Simulation summary

Formula, Space group, Case, Functional, Result, experimental value
H2MnO2, -, "sheet, -1% biaxial strain in its plane", PBEsol, vertical distance between the top and bottom atoms 4.086 Å; minimum first-shell distance around Mn 2.162 Å; largest Mn–ligand distance in the first coordination shell 2.162 Å, -
ordered In₀.₅Al₀.₂₅Ga₀.₂₅As, Pm, +0.5% uniaxial strain along [100], PBEsol, average volume per atom 25 A^3/atom, -
ZnIn₂P₂I₂, R3m, -, LDA, average volume per atom 29 A^3/atom, -
Cu, Fm3̄m, -, GFN1-xTB (tight binding), modulus of rigidity (Hill average) 19.02 GPa; Hill Young's modulus EH 52.45 GPa; elastic constant C11 87.65 GPa; elastic constant C12 64.14 GPa; elastic constant C44 26.27 GPa, "shear modulus 44.1 GPa (fcc, polycrystal, annealed bar), Young's modulus 129.8 GPa (isotropic), C11 171 GPa (single crystal, 298 K), C12 121.4 GPa (fcc), C44 75 GPa (single crystal, 300 K)"
HfGe₂SiO₈, P2/m, -, SevenNet-l3i5 (machine-learned potential), bulk modulus 226 GPa, -
ScTaO₄, Cmmm, "-3.6% biaxial strain in the (001) plane, other dimensions held", PBE0, computed direct band gap 4.968 eV, -
Ta₂CoCuSn₂, P3m1, on the lattice of Hf2CoCuSn2, PBEsol, average distance from each atom to its closest neighbor 2.580 Å; average first-shell bond length around the Ta site 3.000 Å, -
Nb₂RuCu, P4/mmm, -, vdW-DF2, average volume per atom 17 A^3/atom, -
L10 CuNi, -, +1% uniaxial strain along [100], MEAM (force field), average volume per atom 11 A^3/atom, -
LuGaO₃, P3m1, -3.6% biaxial strain in the (0001) plane, MACE-MPA-0+D3(BJ) (machine-learned potential), average volume per atom 12 A^3/atom, -
L10 NiFe, P4/mmm, +3.6% shear strain between [110] and [001], CHGNet 0.3.0 (machine-learned potential), lowest zone-center optical phonon frequency (negative if imaginary) 128.9 cm^-1, -
In4ScYAs5N, P3m1, -, PBEsol, heat of formation -0.3 eV atom⁻¹, -
In₇P₄As₃, Cm, -, GFN1-xTB (tight binding), bulk modulus 61 GPa, -
ScInN2, Pmm2, -, PBEsol, electron band mass 0.30 mₑ, -
CdZn₂S₃, P3m1, -, HSE06@PBE, computed energy gap 2.6 eV, -
LiBeAs, P4/nmm, -, GW (G0W0 from PBE), computed direct band gap 1.984 eV, -